According to OFR2, MgScInSi (space group #47) has a density of states within about 0.2 eV of the Fermi energy of 0.470 states/eV per atom and an average electron speed at the Fermi level of 5.945 10⁵ m/s. According to DFT (PBEsol), Cs4TlI4Cl (space group I4) has a c$_{44}$ of 1.98 GPa, an ω$_{max}$(Γ) of the simulation cell of 110.1 1/cm, an enthalpy of mixing ΔH$_{mix}$ from the I4 end members Cs$_{4}$TlCl$_{5}$ and Cs$_{4}$TlI$_{5}$ of 2.444 meV per atom, a ν$_{VRH}$ of 0.313, an isotropic aggregate V$_{P}$ of 2.014 km s⁻¹ and a polycrystalline shear wave velocity of 1.050 km s⁻¹. According to r2SCAN meta-GGA, LaCo$_{2}$NiCu$_{2}$ (space group #66) has a mean nearest-neighbour (NN) distance of cobalt for a coordination number of 8 of 2.509 angstrom. According to r2SCAN meta-GGA, Ba$_{3}$SrAu$_{2}$O$_{4}$Br$_{2}$ (space group #8) (in the Ba$_{3}$SrAu$_{2}$O$_{4}$I$_{2}$ lattice) has a calculated lowest direct band-gap energy E$_{dir}$ of 2.734 eV. According to r2SCAN meta-GGA, Y$_{2}$Te$_{3}$ (space group #167) has a formation energy per atom of -1.7 eV per atom. At the DFT (PBEsol) level, MgZnCl4 (space group I-4) shows a mean electronic dielectric constant ε$_{∞}$ of 2.645, a direction-averaged n(0) of 1.626 and a birefringence (n$_{e}$ − n$_{o}$) of 0.018. At the DFT (PBEsol) level, MgIn$_{2}$SnAs$_{4}$ (space group #121) (biaxially strained by +1% in the (001) plane) shows a softest optical mode frequency at q = 0 (negative if unstable) of 54.19 1/cm. According to r2SCAN meta-GGA, BaCaS$_{2}$ (space group #166) (in the SrCaS$_{2}$ lattice) has an average nearest-neighbor distance of 2.882 angstrom and a ⟨d⟩ from the Ba site to its 6 NNs of 3.056 angstrom.